Computed values

Within GGA-PBEsol, a FePt$_2$Ni(110) slab (space group Pmmm, orthorhombic) (6.5 Å film) is found to have an E$_{vac}$ − E$_F$ of 5.32 eV.
Substitutional Br on the I site in a sheet of Pd$_5$AlI$_2$ (1 in 8) was studied in GGA-PBEsol (remark: doubtful), where its E$_{vac}$ − E$_F$ equals 4.47 eV.